DFT results

| compound | case | theory | remark | calculated mean position of the lowest majority-spin Re d level in the band gap above the VBM [eV] | calculated bottom of the lowest majority-spin Re d level in the gap (above the valence band edge) [eV] | calculated top of the lowest majority-spin Re d level in the gap above the valence band edge [eV] | occupancy of the lowest-lying majority-spin Re d gap state [%] | share on Re of the lowest majority-spin Re d level in the gap [%] |
|---|---|---|---|---|---|---|---|---|
| β-Ga2O3 (C2/m) with Re on 4.17% of the Ga sites (1.6×10²¹ cm⁻³) | periodic array of neutral dopants, site beside 6 O, at the undoped r2SCAN lattice, site symmetry m, no spin-orbit coupling | HSE06 on r²SCAN geometries | not checked against measurements | 2.89 | 2.79 | 2.98 | 100 | 76 |